Calculated properties

rutile-type NiF2 was studied in HSE (remark: not the ground state), where its electron effective mass m* equals 2.26 m_0.
K8NaLi3Sb4 in Imm2 was studied in GGA-PBEsol, where its electron effective mass m* equals 0.14 m_0.
Cs2PbCl4 in C2/m was studied in GGA-PBEsol (remark: doubtful), where its electron effective mass m* equals 0.80 m_0.
C48H20I4 in P-1 was studied in OFR2 (remark: doubtful), where its electron effective mass m* equals 3.11 m_0.
TlNiAlF6 in P312 (+2.4% biaxial strain parallel to (0001)) was studied in HSE, where its electron effective mass m* equals 4.49 m_0.
CS2 in R-3m was studied in rVV10 (remark: doubtful), where its electron effective mass m* equals 1.50 m_0.
chalcopyrite CuAlSe2 in I-42d was studied in HSE, where its electron effective mass m* equals 0.16 m_0.
GaAl2BN4 in Imm2 was studied in LDA, where its electron effective mass m* equals 0.31 m_0.